tetragonal La$_{3}$YGa$_{4}$ (space group P4/mmm, tetragonal), neutral $\mathrm{Ga_{La}}$ center (8-fold site), 32-atom cell | DFT-LDA | density of states within about 0.4 eV of the Fermi level: 0.678 states/eV per atom
trigonal SnGe$_{14}$C (space group P3m1, trigonal), neutral $\mathrm{C_{i}}$ center, 48-atom cell | r²SCAN | density of states within about 0.4 eV of the Fermi level: 0.082 states/eV per atom
MgLa2InN (space group P4/mmm) | r²SCAN+D3(BJ)-ATM | density of states within about 0.4 eV of the Fermi level: 0.353 states/eV per atom
D019 Ti3Sn (space group P63/mmc) | vdW-DF | density of states within about 0.4 eV of the Fermi level: 1.255 states/eV per atom
trigonal GaAl$_{2}$N$_{2}$As (space group P3m1, trigonal), $\mathrm{Zn_{Al}}$ center (site 3 of 4), 1 in 16 | DFT-LDA | density of states within about 0.4 eV of the Fermi level: 0.089 states/eV per atom
trigonal Ir$_{5}$Rh$_{2}$Co$_{7}$ (space group P3m1, trigonal), $\mathrm{Pt_{Co}}$ center (site 6 of 7), 14.3% Pt | r²SCAN | density of states within about 0.4 eV of the Fermi level: 0.978 states/eV per atom | spin polarisation near the Fermi level: -26.03 % | largest spin moment on one atom: 2.166 μB
hcp Ag (space group P63/mmc), Li substituting for Ag, 4.17% Li | DFT-LDA (remark: doubtful) | density of states within about 0.4 eV of the Fermi level: 0.245 states/eV per atom
tetragonal Mn$_{2}$CoAl$_{3}$ (space group P4/mmm, tetragonal), $\mathrm{Sn_{Al}}$ center (12-fold site), 1 in 12 | DFT-LDA | density of states within about 0.4 eV of the Fermi level: 0.516 states/eV per atom | spin polarisation near the Fermi level: -29.13 % | net spin moment of the cell: 18.66 μB | largest spin moment on one atom: 2.508 μB
hexagonal HfCo$_{6}$As$_{4}$ (space group P-6m2, hexagonal), neutral $\mathrm{O_{i}}$ center, 33-atom cell | r²SCAN | density of states within about 0.4 eV of the Fermi level: 0.683 states/eV per atom
trigonal Zr$_{3}$Ta$_{3}$Al$_{2}$C$_{4}$ (space group P3m1, trigonal), $\mathrm{Ge_{Al}}$ center (next to 6 Al, 3 Ta and 3 Zr), 1 in 6 | r²SCAN | density of states within about 0.4 eV of the Fermi level: 0.297 states/eV per atom
Ti6TaAlC4 (space group P-6m2), neutral Ti-on-Ta antisite, 48-atom cell | OFR2 | density of states within about 0.4 eV of the Fermi level: 0.473 states/eV per atom
ScZnGaAl (space group Pmmm) | GGA-PBEsol | density of states within about 0.4 eV of the Fermi level: 0.319 states/eV per atom
tetragonal SrRhGe$_{2}$Si (space group I4mm, tetragonal), neutral $\mathrm{V_{Sr}}$ center, 45-atom cell | HSE | density of states within about 0.4 eV of the Fermi level: 0.335 states/eV per atom
hexagonal Hf$_{5}$Pt$_{3}$ (space group P6$_{3}$/mcm, hexagonal) | r²SCAN+rVV10 | density of states within about 0.4 eV of the Fermi level: 0.764 states/eV per atom
TiNbW4N6 (space group Pmm2) | vdW-DF-cx | density of states within about 0.4 eV of the Fermi level: 0.406 states/eV per atom
rhombohedral Hf$_{6}$Zn$_{7}$ (space group R-3m, rhombohedral) | r²SCAN | density of states within about 0.4 eV of the Fermi level: 0.786 states/eV per atom